1. In4P2AsSb (No. 8): GGA-PBEsol bulk modulus K 56 GPa
2. Pb2Rh3Te2 (No. 166): r²SCAN bulk modulus K 79 GPa
3. Al2PAs (P213): GFN1-xTB (tight binding) bulk modulus K 67 GPa
4. zinc blende SiGe: r²SCAN bulk modulus K 86 GPa
5. In3Ag5O4 (C2/m): MACE-MPA-0 (machine-learned potential) bulk modulus K 37 GPa
6. ZnBe3Se4 (No. 215): PET-OMat-S (machine-learned potential) bulk modulus K 68 GPa
7. HfCaB4C4 (No. 83): MACE-MPA-0 (machine-learned potential) bulk modulus K 212 GPa
8. ZrLiPb2 (P4/nmm): PET-MAD-S 1.6 (machine-learned potential) bulk modulus K 58 GPa
9. CdHgSTe (P3m1): GGA-PBEsol bulk modulus K 48 GPa
10. Li2NbBiO6 (R3): MACE-MPA-0 (machine-learned potential) bulk modulus K 75 GPa
11. BaCaNb2O6 (P4/mmm): SevenNet-l3i5 (machine-learned potential) bulk modulus K 168 GPa
12. InSc2YN4 (No. 166): MACE-MPA-0 (machine-learned potential) bulk modulus K 175 GPa